When the NiRu(101) surface (space group P4/mmm) (film thickness 10.5 Å) is calculated with r²SCAN+rVV10, the WF is 5.22 eV.
When the B20 NiSi(001) surface (film thickness 11.2 Å) is calculated with DFT-PBE, the WF is 4.70 eV. As measured, NiSi (Pnma) has a work function of 4.7 eV.
When an isolated sheet of NbS2Se2W (at an in-plane biaxial strain of +1.6%) is calculated with DFT-PBEsol (remark: doubtful), the WF is 5.53 eV.
We ran DFT-PBEsol on the B19 IrMo(110) surface (space group Pmma) (film thickness 10.6 Å) and found that its WF is 4.64 eV.
When the CMo2NTa2(100) surface (space group I-4m2) (film thickness 6.5 Å) is calculated with DFT-PBE, the WF is 3.70 eV.
We ran PBE+D3(BJ) on an isolated sheet of ReSTe (space group P6_3mc) (layer count 2) (remark: doubtful) and found that its WF is 3.78 eV.
When the Be3Ni(100) surface (space group I4/mmm) (film thickness 6.3 Å) is calculated with DFT-PBEsol, the WF is 4.76 eV.
We ran DFT-PBEsol on the C2GeSi2Sn(11-20) surface (space group P3m1) (film thickness 5.2 Å) and found that its WF is 4.73 eV.
We ran WC on the Al5Cu2Ni3(110) surface (space group P4/mmm) (film thickness 6.2 Å) and found that its WF is 4.61 eV.
We ran DFT-PBEsol on the fcc Ru(110) surface (film thickness 9.3 Å) and found that its WF is 4.44 eV. In experiments on Ru (hcp, P63/mmc), the work function is 4.71 eV (298 K).
We ran DFT-PBE on the FeNi4(100) surface (space group C2/m) (film thickness 10.8 Å) and found that its WF is 4.79 eV. In the lab, FeNi4 (Fm-3m) shows a work function of 5 eV.
When the Mo2Nb(100) surface (space group Fmmm) (film thickness 7.9 Å) is calculated with RPBE, the WF is 3.22 eV.
We ran DFT-PBE on the GeNiPdSi(100) surface (space group Pmn2_1) (film thickness 5.2 Å) and found that its WF is 4.28 eV.
When the (010) surface of ScTiN2 (space group Pmmn) (8.8 Å film) is calculated with DFT (LDA), the WF is 2.99 eV.
We ran DFT-PBEsol on a (110)-oriented film of CuHf2Pt (t ≈ 9 Å, outermost Cu atoms replaced with Au) and found that its WF is 4.19 eV.
We ran DFT (LDA) on an isolated sheet of HfSeTe (space group P3m1) (1 layer thick) (remark: doubtful) and found that its WF is 4.97 eV.